Crystal; Space group; Case; Method; Remark; E_f [eV]
monoclinic lanthanum sesquiselenide; #11; neutral vacancy on the Se sublattice (4-fold site), in the selenium-rich limit, using a cell of 30 atoms; SevenNet-0 (machine-learned potential); -; 2.30
TaSnSSe3; P3m1; neutral Sn-on-Ta antisite, 24-atom cell, from the pure elements; rev-vdW-DF2; -; 1.33
tetragonal ZrCuAl2; #123; neutral interstitial C atom, vs. pure elements, 32 atoms/cell; SG4; doubtful: it includes the strain energy of another functional's geometry; 0.67
trigonal CsRbPtC2; #156; neutral C interstitial, vs. pure elements, 30 atoms/cell; DFT (PBEsol); doubtful; 2.77
tetragonal CuIn2AsTe2; #119; neutral vacancy on the As sublattice, vs. pure elements, 30 atoms/cell; r2SCAN meta-GGA; -; 2.67
monoclinic B4PAs2Sb; #8; neutral vacancy on the B sublattice (next to 1 As, 2 P and 1 Sb), vs. pure elements, 48 atoms/cell; PET-MAD-S 1.6 (machine-learned potential); -; 2.49
monoclinic InGa3As3Sb; #6; neutral vacancy on the As sublattice (next to 3 Ga and 1 In), vs. pure elements, 32 atoms/cell; HSE06 hybrid DFT; doubtful: it includes the strain energy of another functional's geometry; 3.21
monoclinic Hf3Zr3Ti2N8; #8; neutral vacancy on the N sublattice (next to 2 Ti and 4 Zr), vs. pure elements, 48 atoms/cell; PET-MAD-S 1.6 (machine-learned potential); -; 2.90
BaO2; Cmce; neutral O vacancy (site 2 of 2), 24-atom cell, O-rich; r2SCAN meta-GGA; -; 0.93
Co2AlGe2; P-3m1; neutral Co vacancy, 30-atom cell, from the pure elements; BEEF-vdW; doubtful: it includes the strain energy of another functional's geometry; 0.68
K3Ta2NbO9; Cmmm; neutral F interstitial, 30-atom cell, from the pure elements; vdW-DF-cx; doubtful: it includes the strain energy of another functional's geometry; 0.97
Ru3IrCu2Al6; P4mm; neutral Al vacancy (site 5 of 6), 48-atom cell, from the pure elements; r2SCAN meta-GGA; -; 1.41
rhombohedral RbZn4P3; #166; neutral interstitial O atom, vs. pure elements, 32 atoms/cell; r2SCAN+D3(BJ); doubtful: it includes the strain energy of another functional's geometry; -2.09
Hf5Sn3; P63/mcm; neutral Sn interstitial, 32-atom cell, Hf-rich; PET-OMat-S (machine-learned potential); -; 0.85
tetragonal MnPdP; #129; neutral vacancy on the Mn sublattice, vs. pure elements, 24 atoms/cell; HSE06 hybrid DFT; doubtful: it includes the strain energy of another functional's geometry; 0.44
tetragonal Mn2CoPtNi2Al2; #115; neutral antisite Mn on the Co sublattice, vs. pure elements, 32 atoms/cell; DFT (PBEsol); doubtful; 0.53
triclinic Sn3Ge9Si2; #1; neutral vacancy on the Ge sublattice (site 4 of 9), vs. pure elements, 28 atoms/cell; DFT (PBEsol); -; 1.85
trigonal W2Mo2Se3Te5; #156; neutral vacancy on the Se sublattice (site 3 of 3), vs. pure elements, 36 atoms/cell; PET-OMAD-S (machine-learned potential); doubtful: it includes the strain energy of another functional's geometry; 3.70
monoclinic In6GaAs2Sb5; #8; neutral antisite Sb on the As sublattice (next to 1 Ga and 3 In), vs. pure elements, 42 atoms/cell; r2SCAN meta-GGA; -; 0.25
hexagonal Nb2WMoSe8; #187; neutral antisite W on the Se sublattice (site 3 of 4), vs. pure elements, 36 atoms/cell; rev-vdW-DF2; doubtful: it includes the strain energy of another functional's geometry; 4.53
SnGeBi2Te5; R3m; neutral Bi vacancy (site 2 of 2), 36-atom cell, from the pure elements; rVV10; -; 1.68
cubic Ca4Ir; #221; neutral vacancy on the Ca sublattice (2-fold site), in the calcium-rich limit, using a cell of 40 atoms; HSE06 hybrid DFT; doubtful: it includes the strain energy of another functional's geometry; -0.25
monoclinic GdBiO3; #8; neutral vacancy on the O sublattice (site 4 of 4), vs. pure elements, 30 atoms/cell; r2SCAN meta-GGA; -; 4.19
cubic K2NaCoN6O12; #202; neutral interstitial H atom, vs. pure elements, 44 atoms/cell; DFT (PBEsol); doubtful: the cell isn't fully relaxed; 0.66